Computed values

r2SCAN with HSE06 band edges gives S on N's site in β-Si3N4 (space group P63/m) (on the 2c site with 3 Si neighbours at a mean 1.73 Å) (remark: such peaks were too low in GaN; this method missed its lab check on levels) a free-to-bound emission peak (radiative hole capture, initial q = -1) of 2.67 eV.

ωB97M-V//ωB97X-D3(BJ) gives gaseous MoF2Cl⁺ (triplet, cation of: chlorodifluoromolybdenum) (remark: the singlet is spin-contaminated, so the true gap is probably about twice this) an E(singlet) − E(triplet) of 0.28 eV.

HSE06+D3(BJ)//r2SCAN+rVV10 gives a 4-atom Cu cluster on 4H-SiC(0001), with one H on each top Si atom (lowest form found, unreacted with the surface) (remark: the same calculation in r2SCAN+rVV10 missed its lab check; rests on an intact structure that is metastable against reacting with the surface; the heaped form may be barely stable, or a saddle) an energy gain per atom on clustering of isolated adatoms (positive if clustering is favourable) of 1.24 eV, a binding energy per atom relative to free atoms (positive = bound) of 1.70 eV and a fragmentation energy, N → 2 + 2 atoms, both fragments adsorbed of 1.28 eV.

rev-vdW-DF2 predicts that the surface reaction SiHF3_ads → SiF3_ads + H_ads on NiSi(010) terminated by both Ni and Si atoms (axis convention b < a < c) (remark: not checked against measurements) has a reaction energy for separately adsorbed reactants and products of -0.66 eV.

rev-vdW-DF2//r2SCAN+rVV10 predicts that the reaction Mo(CO)6 → Mo(CO)5* + CO* at a full inhibitor layer of butyl(dimethylamino)dimethylsilane (bound by SiMe2(nBu)(NMe2) → SiC8H20N* + ½ H2; 2.0 per nm²), less one molecule per cell, on clean (110) surface of tungsten (1.48 nm² cell) (remark: not checked against measurements; from a constrained structure, not a true saddle) has a transition-state energy relative to the separated reactants of -4.81 eV and a change in transition-state energy due to the inhibitor (inhibited − uninhibited, most favorable site on each) of 0.04 eV.

HSE06-D3//r2SCAN+rVV10 gives HfBr4 adsorbed on α-cristobalite SiO2(101) with 2.4 –OSi(CH3)3 and 2.4 –OH per nm² (coverage 0.61 per nm², intact) (remark: not checked against measurements; distant slab atoms move, so it may depend on the cell's size; one of several forms of this termination) an adsorption energy (negative if bound) of -1.08 eV.

r2SCAN+rVV10//rev-vdW-DF2 predicts that *CH3C(O)CHO → *CH3C(O)CO + *H over Cu(111) (remark: not checked against measurements) has a reaction energy for separately adsorbed reactants and products of 0.57 eV.

ωB97M-V//ωB97X-D3(BJ) gives the electron-induced dipolar dissociation of gaseous InH(NH2) into H⁻ and In(NH2)⁺ (remark: not checked against measurements) a 0 K thermochemical limit for the reaction of 8.23 eV.

r2SCAN (VASP) gives Bi on Si's site at the coherent twin boundary on (111) in Si (space group Fd-3m, no. 227) (charge 0, with its carrier, as in a heavily doped crystal) (remark: not checked against measurements) a segregation energy at the site closest to the fault plane (negative = bound) of -0.055 eV and an E_seg at the most stable site near the fault, negative for binding of -0.056 eV.

binary-encounter-Bethe (BEB) theory on Hartree-Fock orbitals with an ωB97M-V threshold predicts that gaseous LaBr2(NH2) (name: amidodibromolanthanum) (remark: not checked against measurements; Hartree-Fock's electronic state may differ from DFT's) has a maximum of the total ionization cross section σ_ion(E) for electron collisions of 15.9 Å² and an energy of the electron-impact ionisation cross-section maximum of 64 eV.

rev-vdW-DF2 predicts that the reaction Rh(EtCp)* + H* → Rh* + EtCpH* on Rh(111) (EtCpH: 1-ethylcyclopentadiene) (remark: the saddle is only one stage's, and another may be higher; DFT didn't follow the whole path) has a Rh-C bond length in the transition state (breaking bond) of 2.04 Å, a forming C-H bond distance at the TS of 1.60 Å, a TS imaginary mode frequency with a frozen slab (absolute value) of 873 1/cm, a Bader charge on the adsorbate in the transition state (net) of -0.01 e and a zero-point energy correction to the forward activation energy of -0.10 eV.

GGA-PBEsol gives randomly placed C atoms on Si sites in CoSi (space group P213, no. 198) (12.0 per 100 lattice sites, or 24% of the Si sites) (remark: many defects may have changed form on relaxing; not fully relaxed) a root mean square deviation (RMSD) of atomic positions from the lattice sites of 0.27 Å and a largest principal strain against the perfect crystal at equal volume (in any cell, uncertain by up to 2 points) of 1.5 %.

r²SCAN gives argon hopping between interstitial positions in monoclinic ZrO2 (path: the lowest for long-range travel within one plane, charge 0) (remark: a rival form or path lies close; not checked against measurements) a migration barrier at a hydrostatic volumetric strain of -1.5% of 2.550 eV, a migration barrier at a hydrostatic volumetric strain of +1.5% of 2.219 eV, a migration energy at +2% biaxial strain in the (001) plane of 1.905 eV, an Em under [100] uniaxial stress at -1% strain of 2.467 eV and an Em under [100] uniaxial stress at +1% strain of 2.320 eV.

HSE06 gives a W(Ge) center in rutile GeO2 (space group P42/mnm, no. 136) (in its lowest form at each charge) (remark: the supercell may bias an open shell's anisotropy; not checked against measurements) a minimum principal component of the elastic dipole tensor for q = 0 (positive = expansive) of 8.2 eV, a P2 (q = 0), elastic dipole tensor eigenvalue with P1 ≤ P2 ≤ P3 (positive for expansion) of 10.8 eV and a highest principal component of the elastic dipole tensor, P_max (charge state 0, positive for expansion of the host) of 18.2 eV.

harmonic transition-state theory on RPBE//rev-vdW-DF2 predicts that the formation of surface-bound Ta(N(CH3)2)4 and N(CH3)2 fragments from adsorbed Ta(N(CH3)2)5 on the (10-12) face of TaSi2 terminated by Si atoms (remark: the reactant is unbound in this method, so this means little) has a base-10 logarithm of the forward reaction rate constant in s⁻¹ at 200 °C of -2.1, a base-10 logarithm of the forward reaction rate constant in s⁻¹ at 300 °C of 0.0 and a base-10 logarithm of the forward reaction rate constant in s⁻¹ at 400 °C of 1.5.

RPBE//rev-vdW-DF2 predicts that the reaction CCCHCHCHCC* → CHCHCC* + CHCC* on Mo(110) (remark: not checked against measurements) has a reaction energy for separately adsorbed reactants and products of -0.07 eV.

r2SCAN+rVV10 gives the removal of one surface atom as AlCl3(g) on surface formed by adsorbing HCl on bare AlN(10-10) at an areal density of 6.5 nm⁻² (0.93 nm² cell) (remark: not checked against measurements; an upper bound) a lowest-energy removal cost among the sites examined, any ligands taken off the surface of 6.46 eV.

r²SCAN gives an O atom (bonded to 2 In and 1 Ga at 1.83 to 2.11 Å) in amorphous In-Ga-Zn-O (In:Ga:Zn = 2:3:1) (defect-free, quenched sample 2) (remark: such values missed their lab check; a learned potential made the glass) a ¹⁷O quadrupole coupling C_Q (eQV_zz/h) of 5.56 MHz and an asymmetry parameter η of the electric field gradient tensor of 0.29.

HSE06 ΔSCF on r2SCAN geometries gives a Zn atom (neighbours O at 1.90, 1.94 and 2.00 Å; H at 1.69 Å; nearest metal Zn at 2.88 Å; 1.69 Å from the defect) at an O vacancy holding one H (charge +1; as H on metal; the missing O was bonded to 3 In and 1 Zn; nearest metals Zn at 1.9 Å, In at 2.2 Å, In at 2.6 Å, In at 2.7 Å and Zn at 2.7 Å) in amorphous InZnO_x (In/Zn = 1/1) (remark: not checked against measurements; a learned potential made the glass; without the cell's charged background, about 0.2 eV higher per unit of positive charge) a zinc 2p core-level binding energy minus its mean value in the film without defects of 0.28 eV.

RPBE ΔSCF on r2SCAN+rVV10 geometries predicts that an O atom (bonded to C and Ti) of intact adsorbed Ti(OMe)4 on bare NiAl(110) surface (coverage 1.08 per nm²) (remark: not checked against measurements) has a core-level O 1s binding-energy shift (relative to O bonded to C and Ti in gaseous Ti(OMe)4, after adding the adsorbate-free surface's work function) of -0.92 eV.

r²SCAN predicts that V2C (space group Pbcn) (r2SCAN structure, axes a < c < b) has a ρλ along the a axis at constant λ of 17.4 ×10⁻¹⁶ Ω m², a b-axis ρ₀λ figure of merit in the constant-mean-free-path approximation of 27.2 ×10⁻¹⁶ Ω m², a resistivity–mean free path product for transport along c, constant-λ approximation of 17.0 ×10⁻¹⁶ Ω m² and a ρλ product (constant mean free path, from the direction-averaged conductivity) of 19.6 ×10⁻¹⁶ Ω m².

GGA-PBEsol gives a Ru adatom on bare ZrN(100) (unreacted with the surface) (remark: the same calculation in r2SCAN+rVV10 missed its lab check) a single-atom adsorption strength relative to the gas-phase atom (higher = more strongly bound) of 5.37 eV.

r2SCAN-D4//ωB97X-D3(BJ) predicts that the gas-phase dissociative ionization e⁻ + Mo(CO)4(SMe2) → Mo(CO)3(SMe2)⁺ + CO + 2 e⁻ (remark: not checked against measurements) has a 0 K thermochemical limit for the reaction of 9.07 eV.

PBE0-D3(BJ)//ωB97X-D3(BJ) gives the gas-phase dissociative ionization e⁻ + Ga(acac)2 → Ga(acac)⁺ + acac + 2 e⁻ (acac: acetylacetonato) (remark: not checked against measurements) a 0 K thermochemical limit for the reaction of 9.81 eV.